{"formula": "PtZrSi", "sg": "Pnma", "xc": "DFT (r2SCAN)", "modulus of rigidity [GPa]": 108, "Young's modulus (Y) [GPa]": 275}
{"formula": "Nb3PdH3", "sg": "P4/mmm", "case": "element: H", "xc": "DFT-PBE", "E_hull after complete H extraction [meV per atom]": 10}
{"formula": "RuFeBa2O6", "sg": "R3m", "xc": "DFT (r2SCAN)", "atomic volume [Å³/atom]": 13.3}
{"formula": "Ba2YRuO6", "sg": "Fm-3m", "xc": "hybrid DFT (HSE06)", "crystal density [g cm⁻³]": 6.46}
{"formula": "BiGaO3", "sg": "Cm", "case": "compare: mixture", "xc": "LDA against the same mixture", "formation energy with respect to competing phases (LDA) [meV per atom]": 3}
{"formula": "NiFeBaAs2", "sg": "I-4m2", "xc": "DFT (r2SCAN)", "formation energy [eV atom⁻¹]": -0.72}
{"formula": "V2Ta6O11", "sg": "P-3m1", "xc": "DFT-PBE", "formation energy [eV atom⁻¹]": -2.22}
{"formula": "CuAl2Cr3Se8", "sg": "R3m", "xc": "DFT (r2SCAN)", "crystal density [g cm⁻³]": 5.20, "formation energy with respect to competing phases [meV per atom]": 7, "cohesive energy (E_coh) [eV atom⁻¹]": 3.84}
{"formula": "wurtzite ZnO", "sg": "P63mc", "xc": "DD-RSH-CAM with spin-orbit coupling", "calculated band gap [eV]": 3.92, "observed": "band gap 3.37 eV (wurtzite)"}
{"formula": "Pd2CoS4", "sg": "Fd-3m", "xc": "DFT (r2SCAN)", "atomic volume [Å³/atom]": 17.0}
{"formula": "BiRbF6", "sg": "Fm-3m", "xc": "hybrid DFT (HSE06)", "calculated direct band gap [eV]": 5.92, "crystal density [g cm⁻³]": 3.04}
{"formula": "Sr3SiO3", "sg": "I-42m", "xc": "DD-r2SCANH with spin-orbit coupling", "calculated band gap [eV]": 2.55}
{"formula": "Cs2Pt3S4", "sg": "Fmmm", "xc": "r2SCAN+rVV10", "formation energy [eV atom⁻¹]": -0.88}
{"formula": "Cu5Ni5Y2", "sg": "Pmmm", "xc": "DFT (r2SCAN)", "crystal density [g cm⁻³]": 7.93, "formation energy with respect to competing phases [meV per atom]": 1, "cohesive energy (E_coh) [eV atom⁻¹]": 4.50, "DOS at E_F [per eV per atom]": 0.56}
{"formula": "ScY7O12", "sg": "R-3", "xc": "hybrid DFT (HSE06)", "calculated band gap [eV]": 5.92}
{"formula": "CdTa2O6", "sg": "Cc", "xc": "DFT (r2SCAN)", "calculated band gap [eV]": 4.55}
{"formula": "AuKCs2F6", "sg": "P4/mmm", "case": "gap: HSE06, wavelength: 589, thickness: 500", "xc": "r2SCAN+rVV10 with independent particles and HSE06's gap", "independent-particle electronic dielectric constant": 2.45}
{"formula": "HgCdAsBr", "sg": "Pmma", "xc": "r2SCAN+D4", "formation energy [eV atom⁻¹]": -0.44}
{"formula": "Ag3I2Br", "sg": "I4/mmm", "xc": "r2SCAN+rVV10", "calculated direct band gap [eV]": 2.64}
{"formula": "Be3As2", "sg": "Ia-3", "xc": "r2SCAN+rVV10", "magnetization M [μ_B/atom]": 0.00}
{"formula": "BaBiO2I", "sg": "Cmcm", "xc": "HSE06 with spin-orbit coupling", "calculated band gap [eV]": 3.73}
{"formula": "AlAgSe2", "sg": "P3m1", "xc": "hybrid DFT (HSE06)", "formation energy [eV atom⁻¹]": -0.68}
{"formula": "CoMnRbH5", "sg": "Imma", "xc": "DFT (r2SCAN)", "atomic volume [Å³/atom]": 11.4}
{"formula": "MoFe2O6", "sg": "P42/mnm", "xc": "r2SCAN+U", "formation energy [eV atom⁻¹]": -1.75}